Simulation summary

* trigonal Mo3S2Se2Te2 [P3m1, No. 156]: PET-OMAD-S (machine-learned potential) (remark: doubtful: it includes the strain energy of another functional's geometry) ΔEf -0.42 eV/atom